HSE06 run on MnSiAl₂ (space group I4/mmm, No. 139) finished: DOS within ~0.2 eV of EF = 0.285 states/eV per atom, spin polarization around the Fermi energy = 11.75 %, maximum atom-resolved spin moment = 3.905 μB